{"formula": "tetragonal Zr₃Au₂In", "sg": "P4/mmm", "xc": "HSE06 hybrid DFT", "D(E) averaged from about 0.2 eV below to about 0.2 eV above E_F [states/eV per atom]": 0.735, "Voigt–Reuss–Hill shear modulus [GPa]": 36.91, "aggregate Young's modulus Y (VRH) [GPa]": 100.6, "elastic stiffness constant C11 [GPa]": 136.4, "elastic stiffness constant C12 [GPa]": 118.5, "elastic stiffness constant C13 [GPa]": 103.4}
{"formula": "LaCr2Si2C", "sg": "P4/mmm", "case": "+1% uniaxial strain along [001], other dimensions held", "xc": "DFT-LDA", "D(E) averaged from about 0.2 eV below to about 0.2 eV above E_F [states/eV per atom]": 0.731, "strain energy [meV/atom]": 1.196, "uniaxial stress (+ tensile, − compressive) [GPa]": 2.816}
{"formula": "rhombohedral InB₃P₄", "sg": "R3m", "case": "at 10 GPa", "xc": "HSE06 hybrid DFT", "D(E) averaged from about 0.2 eV below to about 0.2 eV above E_F [states/eV per atom]": 0.105}
{"formula": "Ga2NSb", "sg": "Pmc21", "case": "+2.4% uniaxial strain along [100]", "xc": "optPBE-vdW", "D(E) averaged from about 0.2 eV below to about 0.2 eV above E_F [states/eV per atom]": 0.213, "strain energy [meV/atom]": 2.564, "uniaxial stress (+ tensile, − compressive) [GPa]": 1.765}
{"formula": "orthorhombic Au₃Ag", "sg": "Cmmm", "xc": "r2SCAN+D3(BJ)-ATM+SOC", "D(E) averaged from about 0.2 eV below to about 0.2 eV above E_F [states/eV per atom]": 0.288, "average Fermi velocity [10⁵ m/s]": 11.75}
{"formula": "hexagonal TiTaCu₂", "sg": "P6̄m2", "xc": "HSE06 hybrid DFT", "D(E) averaged from about 0.2 eV below to about 0.2 eV above E_F [states/eV per atom]": 0.723}
{"formula": "orthorhombic Ag₄Al", "sg": "Immm", "case": "at 5 GPa", "xc": "r2SCAN meta-GGA", "D(E) averaged from about 0.2 eV below to about 0.2 eV above E_F [states/eV per atom]": 0.225}
{"formula": "CaZn2Ga3", "sg": "P6/mmm", "xc": "r2SCAN meta-GGA", "D(E) averaged from about 0.2 eV below to about 0.2 eV above E_F [states/eV per atom]": 0.343, "Drude plasma energy ħω_p averaged over directions [eV]": 7.542, "free-carrier plasma energy in the ab plane [eV]": 7.521, "unscreened plasma frequency along c [eV]": 7.583, "ρ_0λ averaged over transport directions [10⁻¹⁶ Ω m²]": 10.09, "in-plane ρλ product [10⁻¹⁶ Ω m²]": 10.21}
{"formula": "tetragonal HfPdGa₂", "sg": "P4/mmm", "xc": "N12", "D(E) averaged from about 0.2 eV below to about 0.2 eV above E_F [states/eV per atom]": 0.429, "average Fermi velocity [10⁵ m/s]": 6.540}
{"formula": "WGa2", "sg": "Cmcm", "case": "on the lattice of WAl2", "xc": "MS-B86bl", "D(E) averaged from about 0.2 eV below to about 0.2 eV above E_F [states/eV per atom]": 0.258}
{"formula": "hexagonal titanium(IV) selenide", "sg": "P6₃mc", "case": "-0.8% biaxial strain in the (0001) plane", "xc": "DFT-LDA", "D(E) averaged from about 0.2 eV below to about 0.2 eV above E_F [states/eV per atom]": 0.364, "strain energy [meV/atom]": 1.274, "average in-plane stress (σ_xx + σ_yy)/2 (tensile > 0) [GPa]": -1.047}
{"formula": "triclinic Zr₃STe₃Se₂", "sg": "P1", "xc": "BEEF-vdW", "D(E) averaged from about 0.2 eV below to about 0.2 eV above E_F [states/eV per atom]": 0.097}